## AlSiCN [Pmn21]
r2SCAN results
maximum directional lattice thermal conductivity at 300 K from the Boltzmann transport equation with r2SCAN: 298.48 W/mK

## pyrochlore O7Pt2Y2, temperature: 300
r2SCAN results
maximum directional lattice thermal conductivity at 300 K from the Boltzmann transport equation with r2SCAN: 20.99 W/mK
isotope-pure κ_ph at T = 300 K, averaged over directions (BTE, r2SCAN): 21.03 W/mK
four-phonon scattering rate of heat-carrying phonons normalized to their total rate at 300 K (Boltzmann equation, r2SCAN functional): 4.0 %
κ-weighted median phonon MFP (r2SCAN, BTE, 300 K): 196.6 nm
lattice contribution to the thermal conductivity along a at 300 K (Boltzmann transport, r2SCAN functional): 20.99 W/mK
r2SCAN lattice thermal conductivity κ_L in the b direction at 300 K from the phonon Boltzmann equation: 20.99 W/mK

## BeSnN2 [Pna21], temperature: 300
r2SCAN results
maximum directional lattice thermal conductivity at 300 K from the Boltzmann transport equation with r2SCAN: 21.71 W/mK
isotope-pure κ_ph at T = 300 K, averaged over directions (BTE, r2SCAN): 22.05 W/mK
four-phonon scattering rate of heat-carrying phonons normalized to their total rate at 300 K (Boltzmann equation, r2SCAN functional): 1.4 %
κ-weighted median phonon MFP (r2SCAN, BTE, 300 K): 149.8 nm
lattice contribution to the thermal conductivity along a at 300 K (Boltzmann transport, r2SCAN functional): 17.42 W/mK
r2SCAN lattice thermal conductivity κ_L in the b direction at 300 K from the phonon Boltzmann equation: 21.56 W/mK

## tetragonal La2MoO6 [No. 142]
r2SCAN results
maximum directional lattice thermal conductivity at 300 K from the Boltzmann transport equation with r2SCAN: 3.46 W/mK

## CuAu-ordered Ga2AsP [P-4m2]
r2SCAN results
maximum directional lattice thermal conductivity at 300 K from the Boltzmann transport equation with r2SCAN: 47.47 W/mK

## phenacite (Be2O4Si), temperature: 300
r2SCAN results
maximum directional lattice thermal conductivity at 300 K from the Boltzmann transport equation with r2SCAN: 80.83 W/mK
isotope-pure κ_ph at T = 300 K, averaged over directions (BTE, r2SCAN): 61.41 W/mK
four-phonon scattering rate of heat-carrying phonons normalized to their total rate at 300 K (Boltzmann equation, r2SCAN functional): 2.7 %
κ-weighted median phonon MFP (r2SCAN, BTE, 300 K): 167.6 nm
lattice contribution to the thermal conductivity along a at 300 K (Boltzmann transport, r2SCAN functional): 50.93 W/mK
r2SCAN lattice thermal conductivity κ_L in the b direction at 300 K from the phonon Boltzmann equation: 50.93 W/mK

## HgCd3Se4 [P-43m], temperature: 300
r²SCAN+rVV10 results
maximum directional lattice thermal conductivity at 300 K from the Boltzmann transport equation with r2SCAN: 1.15 W/mK
isotope-pure κ_ph at T = 300 K, averaged over directions (BTE, r2SCAN): 1.16 W/mK
four-phonon contribution to the total scattering rate of heat-carrying phonons at 300 K (dispersion-corrected r2SCAN): 46 %
κ-weighted median phonon MFP (r2SCAN, BTE, 300 K): 7.7 nm
lattice contribution to the thermal conductivity along a at 300 K (Boltzmann transport, r2SCAN functional): 1.15 W/mK
r2SCAN lattice thermal conductivity κ_L in the b direction at 300 K from the phonon Boltzmann equation: 1.15 W/mK

## rhombohedral Al5Ga3O12 [No. 146], temperature: 300
r2SCAN results
maximum directional lattice thermal conductivity at 300 K from the Boltzmann transport equation with r2SCAN: 17.84 W/mK
isotope-pure κ_ph at T = 300 K, averaged over directions (BTE, r2SCAN): 15.63 W/mK
four-phonon scattering rate of heat-carrying phonons normalized to their total rate at 300 K (Boltzmann equation, r2SCAN functional): 2.8 %
κ-weighted median phonon MFP (r2SCAN, BTE, 300 K): 102.7 nm
lattice contribution to the thermal conductivity along a at 300 K (Boltzmann transport, r2SCAN functional): 14.39 W/mK
r2SCAN lattice thermal conductivity κ_L in the b direction at 300 K from the phonon Boltzmann equation: 14.39 W/mK

## Ag3CuSi2Te6 [P1], temperature: 300
r²SCAN+rVV10 results
maximum directional lattice thermal conductivity at 300 K from the Boltzmann transport equation with r2SCAN: 0.59 W/mK
isotope-pure κ_ph at T = 300 K, averaged over directions (BTE, r2SCAN): 0.54 W/mK
four-phonon scattering rate of heat-carrying phonons normalized to their total rate at 300 K (Boltzmann equation, r2SCAN functional): 27.5 %
κ-weighted median phonon MFP (r2SCAN, BTE, 300 K): 16.6 nm
lattice contribution to the thermal conductivity along a at 300 K (Boltzmann transport, r2SCAN functional): 0.52 W/mK
r2SCAN lattice thermal conductivity κ_L in the b direction at 300 K from the phonon Boltzmann equation: 0.54 W/mK

## rhombohedral FOY [No. 166]
r2SCAN results
maximum directional lattice thermal conductivity at 300 K from the Boltzmann transport equation with r2SCAN: 8.44 W/mK

## BeB2S4 [Pc]
r2SCAN results
maximum directional lattice thermal conductivity at 300 K from the Boltzmann transport equation with r2SCAN: 49.29 W/mK

## CuAu-ordered AlGaN2, temperature: 300
r2SCAN results
maximum directional lattice thermal conductivity at 300 K from the Boltzmann transport equation with r2SCAN: 158.48 W/mK
isotope-pure κ_ph at T = 300 K, averaged over directions (BTE, r2SCAN): 154.78 W/mK
four-phonon scattering rate of heat-carrying phonons normalized to their total rate at 300 K (Boltzmann equation, r2SCAN functional): 2.1 %
κ-weighted median phonon MFP (r2SCAN, BTE, 300 K): 326.0 nm
lattice contribution to the thermal conductivity along a at 300 K (Boltzmann transport, r2SCAN functional): 158.48 W/mK
r2SCAN lattice thermal conductivity κ_L in the b direction at 300 K from the phonon Boltzmann equation: 158.48 W/mK

## Cu3TaTe4 [P-43m], temperature: 300
r2SCAN results
maximum directional lattice thermal conductivity at 300 K from the Boltzmann transport equation with r2SCAN: 4.42 W/mK
isotope-pure κ_ph at T = 300 K, averaged over directions (BTE, r2SCAN): 4.48 W/mK
four-phonon scattering rate of heat-carrying phonons normalized to their total rate at 300 K (Boltzmann equation, r2SCAN functional): 8.4 %
κ-weighted median phonon MFP (r2SCAN, BTE, 300 K): 69.7 nm
lattice contribution to the thermal conductivity along a at 300 K (Boltzmann transport, r2SCAN functional): 4.42 W/mK
r2SCAN lattice thermal conductivity κ_L in the b direction at 300 K from the phonon Boltzmann equation: 4.42 W/mK

## orthorhombic Al3SbTe3 [No. 38], temperature: 300
r²SCAN+rVV10 results
maximum directional lattice thermal conductivity at 300 K from the Boltzmann transport equation with r2SCAN: 6.45 W/mK
isotope-pure κ_ph at T = 300 K, averaged over directions (BTE, r2SCAN): 3.89 W/mK
four-phonon scattering rate of heat-carrying phonons normalized to their total rate at 300 K (Boltzmann equation, r2SCAN functional): 17.0 %
κ-weighted median phonon MFP (r2SCAN, BTE, 300 K): 24.5 nm
lattice contribution to the thermal conductivity along a at 300 K (Boltzmann transport, r2SCAN functional): 6.45 W/mK
r2SCAN lattice thermal conductivity κ_L in the b direction at 300 K from the phonon Boltzmann equation: 2.96 W/mK

## trigonal Al2O13Si2Ti3 [No. 149], temperature: 300
r2SCAN results
maximum directional lattice thermal conductivity at 300 K from the Boltzmann transport equation with r2SCAN: 8.78 W/mK
isotope-pure κ_ph at T = 300 K, averaged over directions (BTE, r2SCAN): 8.06 W/mK
four-phonon scattering rate of heat-carrying phonons normalized to their total rate at 300 K (Boltzmann equation, r2SCAN functional): 5.0 %
κ-weighted median phonon MFP (r2SCAN, BTE, 300 K): 105.1 nm
lattice contribution to the thermal conductivity along a at 300 K (Boltzmann transport, r2SCAN functional): 8.78 W/mK
r2SCAN lattice thermal conductivity κ_L in the b direction at 300 K from the phonon Boltzmann equation: 8.78 W/mK

## B3 MgS
r2SCAN results
maximum directional lattice thermal conductivity at 300 K from the Boltzmann transport equation with r2SCAN: 43.36 W/mK
lattice thermal conductivity enhancement on isotopic purification at 300 K (r2SCAN): 6.2 %